First-principles data

When LaPtAsO6 (space group P312) is calculated with HISS (remark: without LO-TO splitting), the top optical phonon is 770 cm⁻¹.
We ran r²SCAN on Al4P3Sb (space group R3m) (+2.4% uniaxial strain along [0001]) and found that its volume is 22.8 Å³ per atom.
When ordered PbSe0.5S1.5 (space group Fmm2) is calculated with r²SCAN, the energy of formation is -0.41 eV per atom.
We ran MEAM (force field) on MoPt4 (space group I4/m) (biaxial ε∥ = -0.5%, (001) plane) and found that its volume is 14.9 Å³ per atom.
We ran revPBE0 on CdZn3Se2Te2 (space group Cm) and found that its theoretical smallest direct gap is 2.235 eV.
When La4GeP (space group P4/mmm) is calculated with PBEsol, the lowest optical phonon at the zone centre (negative if imaginary) is 62.89 cm⁻¹, the resistivity from phonons at 300 K (in the basal plane) is 39.28 μΩ cm, the resistivity from phonons at 300 K (along c) is 39.74 μΩ cm, the electron-phonon coupling constant λ is 0.350 and the electrons' mean free path at 300 K is 5.420 nm.
We ran PBEsol on NaAgZnSiTe4 (space group I-4) and found that its shear modulus (Hill average) is 3.93 GPa, its Young's modulus (Hill average) is 11.39 GPa, its elastic constant C11 is 53.84 GPa, its elastic constant C12 is 34.22 GPa, its elastic constant C13 is 32.24 GPa and its elastic constant C33 is 36.40 GPa.
When RbTlIn2Cl4 (space group P2/m) (biaxial ε∥ = +2.4%, (010) plane) is calculated with PBEsol, the lowest optical phonon at the zone centre (negative if imaginary) is -50.61 cm⁻¹, the mean electronic relative permittivity is 4.205 and the long-wavelength refractive index (mean over directions) is 2.051.
We ran r²SCAN50 on InAl2BN4 (space group P-42m) (at 2.5 GPa) and found that its theoretical band gap is 6.33 eV.
We ran MACE-MPA-0 (machine-learned potential) on YTiAu2Ge2 (space group P3m1) and found that its lowest optical phonon at the zone centre (negative if imaginary) is 60.83 cm⁻¹.
We ran PBEsol on Zr2CoAs4 (space group P-4m2) and found that its energy of formation is -0.80 eV per atom.
We ran r²SCAN+D3(BJ)-ATM on VTa4NbC6 (space group P-3m1) and found that its volume is 10.7 Å³ per atom.